{"formula": "bare, unpassivated (100) TiN", "case": "N atom (in C4H13N2Si; bonded to 2 C and Si, and to Ti of the surface) of the adsorbed product of the step SiH(NMe2)3 → SiH(NMe2)2* + NMe2*, adsorption density 0.86 nm⁻²", "xc": "RPBE ΔSCF on r²SCAN+rVV10 geometries", "remark": "not checked against measurements; the program warned about the relaxation's electronic state; the product may have lower forms; the hole is probably overscreened in this small cell", "chemical shift ΔEb of the N 1s core level, vacuum-referenced by adding the adsorbate-free surface's work function, relative to N bound to 2 C and Si in an isolated HSi(NMe2)3 molecule [eV]": -1.81}